Calculated properties

compound & system & theory & remark & log10(k/s⁻¹) from the adsorbed state at 250 °C \\
\hline
amorphous SiO2 with 4.1 OH per nm² & reaction O-H* + Mo(MeCp)(CO)2(NO) → O-Mo(CO)2(NO)* + MeCpH (Mo(MeCp)(CO)2(NO) = dicarbonyl(methylcyclopentadienyl)(nitrosyl)molybdenum) at a full inhibitor layer of acetic acid (bound by AcOH + OH* → C2H3O2* + H2O; 3.4 per nm²), 1.45 nm² cell, gas at 10 Pa & transition-state theory on HSE06-D3(BJ)//r2SCAN+rVV10 & not checked against measurements; one patch of a glass that a learned potential made; the slab has a lower form; with estimated vibrations & -13.1 \\